Calculated properties

We ran Boltzmann equation in PET-MAD, on a structure that the potential relaxed and DFT didn't on lanthanum orthoborate in #11 (temperature: 300) and found that its average κ_L at 300 K (MLIP, BTE) is 1.31 W m-1 K-1, its BTE-calculated κ_latt in the direction of easiest heat flow at 300 K (ML interatomic potential) is 1.48 W m-1 K-1, its lowest directional lattice thermal conductivity at 300 K from the Boltzmann transport equation with a machine-learning interatomic potential is 1.03 W m-1 K-1, its anisotropy factor κ_lat(max)/κ_lat(min) at T = 300 K from the BTE with MLIP force constants is 1.43, its isotropic average of κ_l at 300 K in the absence of isotopic disorder (MLFF-based Boltzmann transport calculation) is 1.32 W m-1 K-1 and its average phonon broadening relative to mode frequency at 300 K from the BTE with a machine-learning force field is 3.90 %.